Computed values

gas-phase reaction MoOCl4 + cyclo[OSiH2OSiH2OSiH2OSiH2] → MoO(OSiH2OSiH2OSiH2OSiH2Cl)Cl3, second reactant: a molecular model of a siloxane ring of four Si; surface modeled: silica; PW6B95-D3(BJ)//ωB97X-D3(BJ) (remark: not checked against measurements); activation enthalpy at 298 K relative to the separated reactants on the singlet surface: 47.0 kJ mol⁻¹
gas-phase dissociative electron attachment e⁻ + Ta(tBu)Cl4 → TaCl4 + tBu⁻; PBE0-D3(BJ)//ωB97X-D3(BJ) (remark: not checked against measurements); 0 K thermochemical limit for the reaction: 2.04 eV
gaseous GaMe(OH2), name: aqua(methyl)gallium; binary-encounter-Bethe (BEB) theory on Hartree-Fock orbitals with an ωB97M-V threshold (remark: not checked against measurements); peak electron-impact total ionization cross section (TICS): 9.21 Å²; electron energy E_max at peak ionization cross section: 70 eV
ferroelectric LiNbO3, tantalum interstitial defect (Ta(i)); DD-RSH-CAM (remark: a lower state may be missing; spin-orbit coupling matters here, and is left out; less sure for a partly filled d or f shell; the guest may have taken a host atom's site; this method missed its lab check); E(+4/+3) - E_VBM: 5.14 eV; E_CBM - E(+4/+3): 1.15 eV
gas-phase dissociative ionization e⁻ + Mo(NtBu)2(NMe2) → Mo(NtBu)2⁺ + NMe2 + 2 e⁻; B2GP-PLYP-D3(BJ)//ωB97X-D3(BJ) (remark: not checked against measurements; spin-contaminated); 0 K thermochemical limit for the reaction: 10.29 eV
BaAg2As2 (I4/mmm), r2SCAN structure; DFT-PBEsol; average Fermi velocity: 4.70 ×10⁵ m/s
C54 TiSi2 (Fddd), Fe on Ti's site; RPBE (remark: not checked against measurements); Ω_rel: -8.5 Å³; m_loc (solute): 0.0 μ_B; defect-induced magnetic moment change ΔM: 0.0 μ_B; slope of the defect formation energy versus biaxial strain in the (001) plane (tensile positive): 119 meV/%; strain derivative of the defect formation energy under uniaxial tension along [100]: 62 meV/%
Al segregant at the N-terminated Cu(111)/WC-type TaN(0001) coincidence interface, 1 solute per 0.66 nm², 4:3 surface unit cell match, twist angle 30°, TaN strain -0.6% and -0.6%; DFT-r2SCAN (remark: not checked against measurements; an idealized interface, with no sites tried inside the TaN; the fracture surfaces are metastable); surface segregation energy, substitutional solute in bulk Cu to the Cu fracture surface, negative if bound: -0.18 eV
Si, vanadium interstitial defect, most favourable atomic arrangement for each defect charge; DFT-HSE06 (remark: the spin is unsure; a doubtful electronic state; a charge isn't stable at this strain); (+1/0) charge transition level above the VBM at +2% biaxial strain in the (001) plane: 0.827 eV
(101)-oriented α-cristobalite SiO2 with a single-silanol surface concentration of 4.9 × 10¹⁴ cm⁻², C atom (in a molecule with no bond to the surface; bonded to H and 2 C) of intact adsorbed 2,2,6,6-tetramethyl-3,5-heptanedione (enol), adsorbed at an areal density of 0.61/nm²; PBEsol ΔSCF on r²SCAN+rVV10 geometries (remark: not checked against measurements); core-level C 1s binding-energy shift (relative to C bonded to H and 2 C in gaseous Hthd): 0.44 eV
intermediate of the gas-phase ligand exchange Ir(acac)(cod) + AlH3 → IrH(cod) + AlH2(acac), singlet, with both the old and the new bonds; acac: acetylacetonate, cod: 1,5-cyclooctadiene; r²SCAN-D4//ωB97X-D3(BJ) (remark: not checked against measurements); relative enthalpy ΔH at 298 K (isolated reactants taken as zero): -174.7 kJ mol⁻¹
wurtzite Al0.75Sc0.25N alloyed with Mg and Si at 8.33% and 8.33% of the cation sites, respectively, stress-free, Al28Sc12Si4Mg4N48 SQS supercell, one configuration, monodomain; DFT-r2SCAN (remark: the same calculation in r2SCAN+rVV10 missed its lab check); piezoelectric charge coefficient (d33): 14.6 pm/V; piezoelectric charge coefficient (d31): -5.4 pm/V; piezoelectric charge coefficient (d15): -2.6 pm/V; substrate-clamped piezoelectric response d33,f along c: 9.13 pm/V
RuSi (Pm-3m, No. 221), isolated 0.42 nm thick (111) slab, atomic layers: 5, termination: Si on both faces; PBEsol + non-self-consistent spin-orbit coupling on rescaled r²SCAN geometries; N(EF): 0.493 states/(eV atom)
CaZn2 (P6_3/mmc, No. 194), r2SCAN-optimized geometry; DFT-HSE06; specific Sharvin conductance, (0001) plane: 0.476 ×10¹⁵ S/m²; specific Sharvin conductance, (10-10) plane: 0.463 ×10¹⁵ S/m²; specific Sharvin conductance, (11-20) plane: 0.490 ×10¹⁵ S/m²; specific Sharvin conductance, (10-11) plane: 0.505 ×10¹⁵ S/m²
conversion of aqueous [Sn(H2O)5]²⁺ to [Sn(OH)(H2O)3]⁺ and H⁺ accompanied by loss of one H2O; r²SCAN-D4/SMD//B3LYP-D4 with no outer waters and a literature proton hydration energy (remark: the same calculation in ωB97M-V/SMD missed its lab check; the method's mean absolute error on like measurements is 4.0 log units); acid dissociation constant (pKa) at 25 °C: -1.1
gaseous GeH3(NEt2), name: (diethylamino)germane; ωB97M-V//ωB97X-D3(BJ); ΔE for cation relaxation from the neutral equilibrium structure: -0.53 eV
Al(CH3)3F* fragmentation step giving Al(CH3)2F* + CH3* on an Rh(111) slab; r²SCAN+rVV10//rev-vdW-DF2 (remark: the same calculation in rev-vdW-DF2 missed its lab check; a bond is so stretched that an adsorbate may be little more than its pieces; a pose with a barely broken bond is lower; the path may not begin at the reactant's pose; DFT didn't follow the whole path; the slab's lower magnetic state isn't used); ETS − EIS, with the adsorbed reactant as initial state: 0.00 eV
polar orthorhombic (Pca21) ZrO2 with La on 6.25% of the cation sites, Ce on 3.12% of the cation sites and compensating vacancies on 1.56% of the O sites, stress-free, one quasi-random Zr29La2CeO63 cell; DFT (LDA); mean strain-clamped static permittivity, electronic plus ionic: 27.2; static relative permittivity εr along the long axis a at constant strain: 22.6; clamped static relative permittivity along b: 28.1; static dielectric constant parallel to the polarization axis c at constant strain: 30.9
RuAl (Pm-3m, No. 221), vacant aluminum site (Vac(Al)); DFT-r2SCAN; relaxation volume in a 108-site supercell: -4.8 Å³
reaction Ti(N(CH3)2)2Cl2(g) + 11/3 Al(C2H5)3(g) → Al3Ti(s) + 2/3 AlCl3(g) + 2 CH3NCH2(g) + 11 C2H4(g) + 13/2 H2(g); ωB97M(2) with measured sublimation enthalpies and rev-vdW-DF2's formation energy of the solid (remark: the same calculation in ωB97M-V missed its lab check); heat of reaction at 298 K (ΔH): 11.02 eV
reaction Cu(iPr-amd)* → Cu(CH3CH(CH3)NC(CH3)NC(CH3)CH3)* + H* on Cu(111), iPr-amd: N,N'-diisopropylacetamidinate; RPBE//rev-vdW-DF2; ETS − EIS, with the adsorbed reactant as initial state: 0.73 eV; Ea,app (from the gas-phase reactant): -0.45 eV
bare TiN(100), reaction MoCl5 → MoCl4* + Cl* at a full inhibitor layer of butyltrihydroxysilane (bound by Si(nBu)(OH)3 → SiC4H11O3* + ½ H2; 5.6 per nm²), 1.78 nm² cell, gas at 10 Pa; transition-state theory on optB88-vdW//r²SCAN+rVV10 (remark: not checked against measurements; a surface atom is drawn up, over an unknown barrier; from a constrained structure, not a true saddle; its electronic state is in doubt; the adsorbed precursor is ionized, so this holds only at about one per cell; with estimated vibrations); Arrhenius activation energy for reaction from the adsorbed state (400 °C): 5.47 eV; common logarithm of the forward reaction rate coefficient (per second, from the adsorbed state) at 400 °C: -30.1
TS of the ligand exchange TaCl5(g) + SiH2Cl2(g) → TaHCl4(g) + SiHCl3(g), on the singlet surface; ωB97X-D3(BJ); magnitude of ν_imag: 71 cm⁻¹; Ta–Si bond length (additional bond between the reactants): 3.20 Å; order of the additional tantalum-silicon bond between the two reacting species from Mayer analysis: 0.16; Hirshfeld charge of the first reactant fragment: 0.09 e
InGaZnO4 (amorphous, OH coverage 6.9 nm⁻²), reaction O-H* + SiCl4 → O-SiCl3* + HCl (first ligand exchange), 1.16 nm² surface cell; HSE06-D3(BJ)//r²SCAN+rVV10 (remark: one patch of a glass that a learned potential made); energy of the slab's lowest unoccupied state relative to the vacuum level after reaction and removal of any gas-phase product: -3.94 eV